NaNdSe2 in R-3m
functional: r2SCAN+rVV10
E_form: -2.0 eV per atom

ScNbNi₂Sn₂ in No. 160
functional: r2SCAN with spin–orbit coupling
remark: The undoped crystal's own electrons and holes change the coefficient by 10 μV/K or more up to 10¹⁹ per cm³ at 600 K and up to 10²⁰ at 900 K, and the second set's often at heavier doping and lower temperature too. Those values, of which some even have their sign reversed, hang on the gap, and on giving electrons and holes the same relaxation time. HSE06 gives these bands a gap of 0.60 eV
intrinsic Seebeck coefficient at 300 K with DOS scattering: -31 μV K⁻¹
intrinsic Seebeck coefficient at 600 K with DOS scattering: -166 μV K⁻¹
intrinsic Seebeck coefficient at 900 K with DOS scattering: -146 μV K⁻¹

Ba2YFeO5 in P21/c, at 300 K
functional: r2SCAN+U
grain-interior phonon thermal conductivity parallel to a at 100 nm grain size: 1.5 W/m-K
intragranular κ_lat along the b axis (grain size 100 nm): 1.6 W/m-K
lattice contribution to the thermal conductivity along c within one grain of size 100 nm: 1.3 W/m-K

defect stannite ZnGa2Se4 in I-42m, at 600 K
functional: DFT-r2SCAN
lattice thermal conductivity along the a axis: 4.6 W/m-K
lattice thermal conductivity κl in the b direction: 4.6 W/m-K
phonon thermal conductivity parallel to c: 4.0 W/m-K